Simulation summary

We ran rev-vdW-DF2 on the band of the bend of OH bonded to Hf (one mode per cell) at the reacting site before the step O-H* + HfCl4 → O-HfCl3* + HCl on HfO2(-111) (monoclinic, hydroxylated, terminal OH 2.3/nm², bridging OH 2.3/nm²) (1.3 nm² cell) (remark: such values missed their lab check in r2SCAN+rVV10) and found that its harmonic frequency ω is 680 cm^-1. When the band of the bend of OH bonded to Si (mixed with the Si-O stretch of OH bonded to Si; the lower in wavenumber of 2 such; 3 modes per cell) at the reacting site before the step O-H* + Si(nPr)Cl3 → O-Si(nPr)Cl2* + HCl on α-cristobalite SiO2(101) with a single-silanol density of 4.9 nm⁻² (1.6 nm² cell) is calculated with r²SCAN+rVV10 (remark: such values missed their lab check in r2SCAN+rVV10), the mean harmonic wavenumber weighted by IR intensity is 912 cm^-1 and the harmonic frequency with H replaced by D is 779 cm^-1.